DFT results

| Crystal | Space group | Functional | Result |
|---|---|---|---|
| Sn4RhSm4 | C2/m | DFT (PBEsol) | density 8.41 g cm⁻³; energy relative to the most stable decomposition products 20 meV/atom; electronic DOS g(EF) 0.61 per eV per atom |
| V10SrO15 | Cmce | r2SCAN+U | density 5.00 g cm⁻³; energy relative to the most stable decomposition products -19 meV/atom |
| Pb2Nb2Ta7 | I4/mmm | DFT (r2SCAN) | density 13.83 g cm⁻³; cohesive energy 6.67 eV atom⁻¹; electronic DOS g(EF) 0.961 per eV per atom |
| In4Zr9C6 | R-3m | DFT (r2SCAN) | density 6.97 g cm⁻³; energy relative to the most stable decomposition products 4 meV/atom; cohesive energy 6.46 eV atom⁻¹; electronic DOS g(EF) 0.20 per eV per atom |
| WMo2GaB3 | Cmcm | DFT (r2SCAN) | density 10.44 g cm⁻³; energy relative to the most stable decomposition products 29 meV/atom; cohesive energy 6.19 eV atom⁻¹; electronic DOS g(EF) 0.31 per eV per atom |
| V4Mg2B9 | Cmcm | DFT (r2SCAN) | density 4.39 g cm⁻³; energy relative to the most stable decomposition products 119 meV/atom; cohesive energy 5.71 eV atom⁻¹; electronic DOS g(EF) 0.31 per eV per atom |
| Al7As3P2S3 | Pmc21 | r2SCAN+rVV10 | density 2.87 g cm⁻³; energy relative to the most stable decomposition products 28 meV/atom; cohesive energy 4.28 eV atom⁻¹ |
| CdSnF4 | Pnna | DFT (PBEsol) | density 5.62 g cm⁻³; energy relative to the most stable decomposition products 29 meV/atom |
| In2ScO2 | R-3m | DFT (r2SCAN) | density 5.95 g cm⁻³; cohesive energy 5.08 eV atom⁻¹; electronic DOS g(EF) 0.153 per eV per atom |
| LiNi2Al | Fm-3m | DFT (r2SCAN) | density 5.64 g cm⁻³; energy relative to the most stable decomposition products 20 meV/atom; cohesive energy 3.98 eV atom⁻¹; electronic DOS g(EF) 0.34 per eV per atom |
| Be2PN3 | Cc | DFT (r2SCAN) | density 3.24 g cm⁻³; energy relative to the most stable decomposition products -161 meV/atom; cohesive energy 5.39 eV atom⁻¹ |
| Ba3Y2H12 | P4/mbm | DFT (r2SCAN) | density 3.83 g cm⁻³; energy relative to the most stable decomposition products 35 meV/atom; cohesive energy 3.13 eV atom⁻¹ |
| Sn2Li2TeSe2 | R-3m | r2SCAN+rVV10 | density 5.13 g cm⁻³; energy relative to the most stable decomposition products 61 meV/atom; cohesive energy 3.35 eV atom⁻¹ |
| NbBaF7 | Pa-3 | DFT (PBEsol) | density 5.00 g cm⁻³; energy relative to the most stable decomposition products -95 meV/atom |
| Cu3MgCdIn3Si4S16 | P-4 | DFT (r2SCAN) | density 3.45 g cm⁻³; energy relative to the most stable decomposition products 10 meV/atom; cohesive energy 3.91 eV atom⁻¹ |
| Ba16LaCu7PaTe7O48 | Cmmm | r2SCAN+U | density 6.79 g cm⁻³; energy relative to the most stable decomposition products 35 meV/atom |
| Sc2N | P63/mmc | DFT (r2SCAN) | density 3.58 g cm⁻³; energy relative to the most stable decomposition products 88 meV/atom; cohesive energy 5.66 eV atom⁻¹; electronic DOS g(EF) 0.67 per eV per atom |
| Au2Zr2Sc | I4/mmm | DFT (r2SCAN) | density 10.10 g cm⁻³; energy relative to the most stable decomposition products 17 meV/atom; cohesive energy 5.05 eV atom⁻¹; electronic DOS g(EF) 0.75 per eV per atom |
| SnMgRb2O4 | I-4 | DFT (r2SCAN) | density 4.32 g cm⁻³; energy relative to the most stable decomposition products 52 meV/atom; cohesive energy 4.24 eV atom⁻¹ |
| Mo4Cu2Sr3O16 | P1 | r2SCAN+U | density 4.79 g cm⁻³; energy relative to the most stable decomposition products 62 meV/atom |
| Fe8Bi4O19 | P2/m | r2SCAN+U | density 6.63 g cm⁻³; energy relative to the most stable decomposition products 35 meV/atom |
| double perovskite LuCa2SbO6 | - | DFT (r2SCAN) | density 6.14 g cm⁻³; energy relative to the most stable decomposition products -46 meV/atom; cohesive energy 5.76 eV atom⁻¹ |
| LuTbBr3 | Pbam | r2SCAN+rVV10 | density 5.69 g cm⁻³; energy relative to the most stable decomposition products 34 meV/atom |
| Sc3Ti3C4 | P-3m1 | DFT (r2SCAN) | density 3.92 g cm⁻³; energy relative to the most stable decomposition products 51 meV/atom; cohesive energy 6.41 eV atom⁻¹; electronic DOS g(EF) 0.41 per eV per atom |